monoclinic ordered Mg0.5Hg0.5Te (space group No. 15) by LDA → effective mass of electrons 0.28 m_0